Formula, Symmetry, Functional, Calculated electronic band gap [eV], measured
BaCu2S2, "I4_1/amd, No. 141", r²SCANh, 2.52, "BaCu2S2 (α, Pnma): band gap = 2.3 eV"
Mn2Si4O11, P-1, r²SCAN+U+rVV10, 2.22, -
SrMg2O3, Immm, HSE, 5.03, -
In2SnTe, "I-42d, No. 122", HSE, 0.32, -